Computed values

rhombohedral indium gallium zinc oxide (ZnInGaO4) (R3m, no. 160), niobium on the indium site, ordered host, defect charge +2, carrier scattering of phonons omitted, direction-averaged by r2SCAN + T-matrix and Boltzmann transport (remark: this method missed its lab check on dopants that give free carriers; the defect's scattering is probably a little low; the change in the bonds probably reaches beyond the atoms calculated; the real, disordered material conducts heat much less well) => defect concentration nd that lowers κL by 50% at 300 K 9.7e+20 cm^-3
rutile tin dioxide (P42/mnm, no. 136), aluminum on the tin site, uncharged defect with 1 unpaired spin, mean over directions by r2SCAN + T-matrix and Boltzmann transport (remark: this method missed its lab check; leaves out scattering by the defect's spin or reorientation; sensitive to a small gap between the defect's levels) => defect concentration nd that lowers κL by 10% at 300 K 2e+19 cm^-3, defect concentration nd that lowers κL by 50% at 300 K 2.7e+20 cm^-3
cubic diamond (carbon), magnesium interstitial, defect charge -2, carrier-phonon scattering not included by HSE06 (partly with r2SCAN force constants) + T-matrix and Boltzmann transport (remark: the same calculation in r2SCAN missed its lab check on dopants that give free carriers; from a small supercell, whose images affect the defect strongly) => defect concentration nd that lowers κL by 10% at 300 K 8.7e+17 cm^-3, defect concentration nd that lowers κL by 50% at 300 K 1.1e+19 cm^-3
baddeleyite-type hafnium oxide, boron on the hafnium site, charge state +3, off-site B (interstitial–vacancy-like), free-carrier scattering neglected, directionally averaged by r2SCAN + T-matrix and Boltzmann transport (remark: this method missed its lab check on dopants that give free carriers; the defect's scattering is probably a little low; the host's anharmonic force constants fit less well than usual) => defect concentration nd that lowers κL by 10% at 300 K 2.1e+19 cm^-3, defect concentration nd that lowers κL by 50% at 300 K 2.9e+20 cm^-3